* In3Ni2 (0001) surface (P-3m1, No. 164), 5.3 Å film: PBE (remark: doubtful: it includes the strain energy of another functional's geometry) surface formation energy 1.03 J/m²
* MoW (0 1 0) surface (Cmmm, No. 65), 13.5 Å film: EAM (force field) surface formation energy 2.38 J/m²